Computed values

Sc4GaAlN2 in P-6m2 by r2SCAN meta-GGA → electrons per atom (filled shells, Sc 3d) 1.6, band centre from the Fermi level (filled shells, Sc 3d) -2.40 eV, electrons per atom (filled shells, Ga 4s) 1.3, band centre from the Fermi level (filled shells, Ga 4s) -5.67 eV, electrons per atom (filled shells, Ga 4p) 2.3, band centre from the Fermi level (filled shells, Ga 4p) -1.91 eV
LiTlBr4 in I-4, no. 82 by r2SCAN+rVV10 → hole mass (in the ab plane) 2.1 m_e, hole mass (along c) 2.1 m_e
K2PbPaS4 in P2/m, no. 10 by r2SCAN+rVV10 → electron mass (at 7° from a) 3.8 m_e, electron mass (at 7° from the normal to the ab plane) 24 m_e
ZrTi2Fe3 in P4/mmm, no. 123 by r2SCAN meta-GGA → colour CIELAB (L*) 76, colour CIELAB (a*) 1, colour CIELAB (b*) 1, colour CIELAB (C*) 2
MgIn2S4 in I-42m, no. 121 by r2SCAN+rVV10 → elastic constant (C11) 52.2 GPa, elastic constant (C12) 39.4 GPa, elastic constant (C13) 27.4 GPa, elastic constant (C33) 46.0 GPa, elastic constant (C44) 24.6 GPa, elastic constant (C66) 35.9 GPa
Ba2Au15In2 in R-3m, no. 166 by r2SCAN meta-GGA → states at the Fermi level per eV per atom of its element (Ba 5d) 0.52, states at the Fermi level per eV per atom of its element (Au 5d) 0.11, states at the Fermi level per eV per atom of its element (In 5s) 0.073, states at the Fermi level per eV per atom of its element (In 5p) 0.82
MgHfO3 in R3c, no. 161 by r2SCAN meta-GGA → hole mass (in the ab plane) 3.1 m_e, hole mass (along c) 3.6 m_e
SrCoIrAs2 in I-4m2, no. 119 by r2SCAN meta-GGA → mean Bader basin volume (Sr) 18.9 Å³, mean Bader basin volume (Co) 13.0 Å³, mean Bader basin volume (Ir) 21.6 Å³, mean Bader basin volume (As) 22.0 Å³
2H delafossite AgInO2 by r2SCAN+SOC → valence spin splitting 0.00 meV, valence spin splitting coefficient α 0.00 eV Å, conduction spin splitting 0.00 meV, conduction spin splitting coefficient α 0.00 eV Å
Co(H2PO2)Cl·H2O in Pbca, no. 61 by r2SCAN+U+rVV10 → largest spin moment within a sphere 2.61 μB, mean spin splitting in the top 1 eV of filled states 0.012 eV, mean spin splitting in the bottom 1 eV of empty states 0.004 eV, best other order less best altermagnet 0.0 meV per magnetic atom
WFeRuZn in F-43m, no. 216 by r2SCAN meta-GGA → reflectance (450 nm) 58 %, reflectance (550 nm) 54 %, reflectance (633 nm) 54 %, reflectance (650 nm) 54 %
ZnGe2F6 in C2/c, no. 15 by r2SCAN meta-GGA → nearest neighbours (Ge–F) 1.86 Å, nearest neighbours (Zn–F) 1.99 Å
La6Se5S in C2/m, no. 12 by r2SCAN+rVV10 → width of hyperbolic range 0.00 eV, mean interband ε2 from 800 to 2500 nm 8.4
InSn2SbSe5 in Cmc21, no. 36 by r2SCAN+rVV10 → electron mass (along a) 0.14 m_e, electron mass (along b) 0.50 m_e, electron mass (along c) 0.83 m_e
Ba3Al2Sn4 in C2/m, no. 12 by r2SCAN meta-GGA → shear modulus 24.4 GPa, Young's modulus 60.4 GPa, Poisson ratio 0.23, density 5.34 g/cm³, hydrostatic bulk modulus 37.3 GPa, universal anisotropy index 0.82
Ca2PdAg in P21/m by r2SCAN meta-GGA → elastic constant (C11) 71.5 GPa, elastic constant (C12) 40.4 GPa, elastic constant (C13) 29.0 GPa, elastic constant (C22) 72.2 GPa, elastic constant (C23) 39.4 GPa, elastic constant (C33) 58.8 GPa
Rb2LiGaF6 in R-3m by r2SCAN meta-GGA → hole mass (in the ab plane) 8.5 m_e
MgNi12Ga3 in P4/mmm by r2SCAN meta-GGA → mean Bader charge (Mg) 1.59 e, mean Bader charge (Ni) -0.25 e, mean Bader charge (Ga) 0.46 e
HoCuGe in P63mc by r2SCAN meta-GGA → elastic constant (C11) 207 GPa, elastic constant (C12) 68.1 GPa, elastic constant (C13) 70.2 GPa, elastic constant (C33) 98.5 GPa, elastic constant (C44) 77.1 GPa
HfCuSi in I4/mmm, no. 139 by r2SCAN meta-GGA → interband ε2 (0.5 eV) 33, interband ε2 (0.75 eV) 22, interband ε2 (1 eV) 16, interband ε2 (1.25 eV) 13, interband ε2 (1.5 eV) 12, interband ε2 (2 eV) 18
CaFe4(PO4)4 in P1, no. 1 by r2SCAN+U → Curie Weiss temperature -63 K
CsLiPb2Br6 in R3 by r2SCAN+rVV10 → electrons per atom (filled shells, Cs 5p) 6.0, band centre from the valence band top (filled shells, Cs 5p) -7.34 eV, electrons per atom (filled shells, Pb 6s) 2.0, band centre from the valence band top (filled shells, Pb 6s) -6.72 eV, electrons per atom (filled shells, Pb 6p) 1.4, electrons per atom (filled shells, Br 4p) 5.5
LiLaBiH in P4/nmm, no. 129 by r2SCAN meta-GGA → volume 21.1 Å³ per atom
InGa2Sn2 in P4/mbm, no. 127 by r2SCAN meta-GGA → unscreened plasma energy of free electrons 7.78 eV, least unscreened plasma energy over polarisations 6.79 eV, lowest plasmon 12.78 eV, plasmonic quality −ε1/ε2 at 633 nm 1.6, sunlight absorbed by an opaque piece 14 %, daylight through a 10 nm film 10 %
U2NpN6 in C2/m, no. 12 by r2SCAN shifted to the HSE06 gap → refractive index at 589 nm (nearly perpendicular to the ab plane) 4.34, refractive index at 589 nm (at 10° from a) 4.98, refractive index at 589 nm (along b) 5.31
Hf2AgAu in P4mm, no. 99 by r2SCAN meta-GGA → bulk modulus 140 GPa
Cs2K2IrO6 in C2/m, no. 12 by HSE06 hybrid DFT → computed least direct gap 1.43 eV
Ca2NiSi in R3m by r2SCAN+rVV10 → interband ε2 (3 eV) 4.0, interband ε2 (5 eV) 3.7
La2Sc2CSb2 in I4/mmm, no. 139 by r2SCAN meta-GGA → colour CIELAB (L*) 66, colour CIELAB (a*) -2, colour CIELAB (b*) -4, colour CIELAB (C*) 4
PtCu2Zn4 in I4/mmm, no. 139 by r2SCAN meta-GGA → width of hyperbolic range 0.00 eV, mean interband ε2 from 800 to 2500 nm 44
RbLiAg2Cl4 in I222, no. 23 by r2SCAN+rVV10 shifted to the HSE06 gap → refractive index at 589 nm (along a) 1.88, refractive index at 589 nm (along b) 1.86, refractive index at 589 nm (along c) 1.80
K3B3O4(OH)4·2H2O in Cmc21 by r2SCAN meta-GGA → gap slope with pressure 89.7 meV/GPa, computed gap slope with log volume -3.30 eV, computed least direct gap slope with log volume -3.49 eV, hydrostatic bulk modulus 36.8 GPa